Calculated properties

Ni<sub>2</sub>Ir (space group P-6m2)
functional: PBEsol
polycrystalline shear wave velocity: 2.638 km/s
Debye temperature from elastic constants: 385.6 K

NbRuB (space group P-62m)
functional: PBEsol
formation energy per atom: -0.6 eV atom⁻¹

L10 NbIr
functional: PBEsol
formation energy per atom: -0.5 eV atom⁻¹

Ti<sub>6</sub>GaN (space group R-3)
functional: MACE-MPA-0 (machine-learned potential)
lowest ω<sub>opt</sub>(Γ) (< 0 if imaginary): 94.23 cm⁻¹